Simulation summary

We ran HSE on HfMnPt2 [I4/mmm] and found that its average volume per atom is 16.4 Å³/atom. When InSbS4 [P2/m] is calculated with rVV10, the average volume per atom is 23.4 Å³/atom. We ran DFT-LDA on BaCaOTe [P63mc] (remark: without LO-TO splitting) and found that its maximum zone-center phonon frequency (no LO-TO splitting) is 553 1/cm. We ran N12 on ordered Ta1.5Nb2.5Au [Amm2] (4 GPa) and found that its DOS near E_F (about ±0.2 eV) is 0.885 states/eV per atom. When CaAg3Si2 [Cmmm] is calculated with PET-OMAD-S (machine-learned potential), the average volume per atom is 18.1 Å³/atom. When Tl2CdZnF6 [P4/mmm] (6 GPa) is calculated with r²SCAN, the ΔV/V_0 is -6.553 %. When AlGaTe3 [Cc] is calculated with HSE (remark: without LO-TO splitting), the maximum zone-center phonon frequency (no LO-TO splitting) is 343 1/cm. When BeZn4S4Te [R3m] is calculated with HSE, the effective mass of electrons is 0.21 m₀. We ran GGA-PBEsol on LaNiBi [F-43m] (shear strain of +1.2% between the [001] and [110] directions) and found that its E_strained − E_unstrained is 0.310 meV per atom and its shearing stress is 0.341 GPa. When vacancy-ordered double perovskite Cs2HfBr6 is calculated with GGA-PBEsol, the average volume per atom is 34.8 Å³/atom. We ran HSE on Ga4Al3P3Sb4 [R3m] and found that its ΔE_f is -0.32 eV per atom. We ran r²SCAN on LiHgN [R3m] (on the lattice of LiCdN) and found that its theoretical bandgap is 0.00 eV. When Ti2CoH2 [I4/mmm] is calculated with PET-OMat-S (machine-learned potential), the ΔE_f is -0.42 eV per atom. When K2Mg2PSb [P4mm] is calculated with r²SCAN, the effective mass of electrons is 0.25 m₀. When MoC [Cmcm] is calculated with PET-OMAD-S (machine-learned potential) (remark: without LO-TO splitting), the maximum zone-center phonon frequency (no LO-TO splitting) is 568 1/cm. When Sn3SeTe2 [P-3m1] is calculated with GGA-PBEsol, the incompressibility is 50 GPa.